According to GGA-PBEsol, MoNi3 (space group Pmmn) (+2.4% biaxial strain in the (010) plane, other dimensions held) has a computed VBM–CBM gap of 0.00 eV.